At the WC level, the (11-20) surface of WSiC2 (space group R3m) (7.7 Å film) (remark: doubtful: it includes the strain energy of another functional's geometry) shows an E_surf of 2.3 J/m².

At the MACE-MPA-0 (machine-learned potential) level, a (110)-oriented Hf2NiRu surface (space group P4/mmm) (t_film = 9.1 Å) shows an E_surf of 1.7 J/m².